DFT results

palladium silicide (Pd9Si2) [Pnma]; r2SCAN meta-GGA (remark: +0.57 eV on another face); adsorption energy E_ads of O at the r2SCAN level 0.16 eV
indium tantalum selenide (InTaSe2) [P-6m2]; r2SCAN+rVV10 (remark: with most of the surface rearranged); equilibrium crystal shape (ECS) elongation 1; Wulff shape flatness 1.91; weighted surface energy of the Wulff shape 0.614 J/m2; formation energy of a 5 nm nanoparticle -0.623 eV/atom
Bi3HfGe6O18 [P1]; r2SCAN meta-GGA (remark: the magnetic order is undecided); net spin moment 0.04 μ_B/atom
Rb3GeO3NH2 [P-1]; r2SCAN meta-GGA; ΔE_f -1.33 eV/atom
zinc vanadium oxide (Zn2V3O8) [P6_3mc]; r2SCAN+U; ΔE_f -2.21 eV/atom
BiGa3Nb12O36 [Cm]; r2SCANh; calculated E_g (with SOC) 3.56 eV; density ρ 5.43 g/cc; energy relative to the most stable decomposition products 88 meV/atom
yttrium silver telluride (YAgTe2) [P-42_1m]; r2SCAN meta-GGA; average volume per atom 29.9 Å³/atom
intermetallic Cu7Ga5 [P-1]; r2SCAN meta-GGA; net spin moment 0.00 μ_B/atom
Cu7AgP8N16 [I-4]; DFT (PBEsol); shear modulus of elasticity 99 GPa; Young modulus 258 GPa
tantalum niobium gold carbide (Ta7Nb8AuC16) [P-1], treated as non-magnetic; r2SCAN meta-GGA; average volume per atom 11.3 Å³/atom
intermetallic Ti2Ag(001) surface [I4/mmm]; r2SCAN meta-GGA; surface energy 1.42 J/m2
strontium lanthanum nitride (SrLaN2) [C2/m]; HSE06 hybrid DFT; average volume per atom 19.6 Å³/atom
Sr5In3 [I4/mcm]; r2SCAN meta-GGA; ΔE_f -0.45 eV/atom
strontium copper oxide (Sr2CuO4) [I4/mmm]; r2SCAN+rVV10; density ρ 5.61 g/cc; energy relative to the most stable decomposition products 24 meV/atom; cohesive energy per atom 4.87 eV/atom; Fermi-level density of states 0.17 per eV per atom
AlNaP2S6 [Fdd2]; HSE06 hybrid DFT; calculated bandgap energy 3.70 eV
calcium titanium tungsten oxide (Ca2TiWO6) [P2_1/c], (11-3) facet; r2SCAN+U+rVV10; E_vac − E_VBM 4.50 eV
Zr5BN4 [I4/m]; RPBE; RPBE ΔE_ads(*H) -0.199 eV
double perovskite UMgBa2O6; r2SCAN+rVV10; average volume per atom 14.6 Å³/atom
lanthanum silver telluride (La5AgTe4) [C2/m], (31-2) facet; r2SCAN meta-GGA; vacuum work function 2.84 eV
Sc31CrAg32 [Im-3m]; r2SCAN meta-GGA; largest site-resolved magnetic moment 4.00 Bohr magnetons; μ_0M 0.03 T; abs((N_↑ − N_↓)/(N_↑ + N_↓)) at E_F 2 %; min(E_non-FM) − E_FM 12 meV per magnetic atom
MnNb8Mo3O32 [P1], (010) surface; r2SCAN meta-GGA (remark: may be polar); surface energy 0.65 J/m2
Be8MoGe4Si3P16 [I-4]; r2SCAN meta-GGA; ΔE_f -0.33 eV/atom
Ta4BS5 [C2/m]; r2SCAN+rVV10; equilibrium crystal shape (ECS) elongation 1.73; Wulff shape flatness 1.33; proportion of the equilibrium particle surface occupied by the dominant facet type 43 %; weighted surface energy of the Wulff shape 0.76 J/m2; formation energy of a 5 nm nanoparticle -1.046 eV/atom; particle sphericity from the Wulff construction 0.82
Ba3SeO6(010) surface [C2/m]; r2SCAN+rVV10; surface energy 0.84 J/m2